1. SrMg3SnN4 in Cm: DFT-HSE06 mean atomic volume 14.1 A^3/atom
2. scandium gallium antimonide (Sc10Ga3Sb3) in P-62m: DFT-r2SCAN mean atomic volume 21.9 A^3/atom
3. intermetallic Pd2SnBi in Pmmn: r²SCAN+rVV10 calculated density 10.67 g cm⁻³, energy above the convex hull of competing phases 18 meV/atom, cohesive energy 4.13 eV per atom, electronic DOS g(E_F) 0.47 per eV per atom
4. Si7C in P-43m: r²SCAN+rVV10 heat of formation 0.18 eV per atom
5. In2SSb in P4/mmm: r²SCAN+rVV10 mean atomic volume 24.9 A^3/atom
6. BaP2Si in C2/c: r²SCAN+rVV10 heat of formation -0.90 eV per atom
7. magnesium platinum silicide (MgPtSi) in Pnma, compare: mixture: LDA against the same mixture relaxed again E(compound) − E(competing-phase mixture) in DFT-LDA -21 meV/atom
8. Zr2CdN in P63/mmc: DFT-r2SCAN heat of formation -1.07 eV per atom